DFT results

| Crystal | Case | Theory | Remark | Result |
|---|---|---|---|---|
| a free-standing (101) film of 5 cation layers cut from tetragonal (P42/nmc) HfO2 | indexed on a 3.6 × 3.6 × 5.2 Å cell, with 1 HCl taken up on each face per 45 Å² cell | r²SCAN+rVV10 | not checked against measurements | mean cation q_Bader (cation layer 1 from the surface, two-face average) 2.65 e; mean cation q_Bader (cation layer 2 from the surface, two-face average) 2.68 e; mean cation q_Bader (cation layer 3 from the surface, two-face average) 2.68 e |
| slab model of the monoclinic Hf0.5Zr0.5O2 (111) surface (P21/c, free-standing, 5 cation layers) | Hf and Zr in alternate planes, with 4 H2O taken up on each face per 49 Å² cell | r²SCAN+rVV10 | not checked against measurements; sensitive to the arrangement of H | average Bader charge on the cations of cation plane 1, counting from the surface of higher vacuum energy 2.67 e; average Bader charge on the cations of cation plane 2, counting from the surface of higher vacuum energy 2.66 e; average Bader charge on the cations of cation plane 3, counting from the surface of higher vacuum energy 2.66 e; average Bader charge on the cations of cation plane 4, counting from the surface of higher vacuum energy 2.66 e; average Bader charge on the cations of cation plane 5, counting from the surface of higher vacuum energy 2.67 e |
| slab model of the tetragonal ZrO2 (110) surface (P42/nmc, free-standing, 6 cation layers) | indexed on a 3.6 × 3.6 × 5.2 Å cell, with 1 × (O replaced by NH) on each face per 26 Å² cell | r²SCAN+rVV10 | not checked against measurements; it may have no barrier to the lower form; only metastable | mean cation q_Bader (cation layer 1 from the surface, two-face average) 2.57 e; mean cation q_Bader (cation layer 2 from the surface, two-face average) 2.68 e; mean cation q_Bader (cation layer 3 from the surface, two-face average) 2.68 e |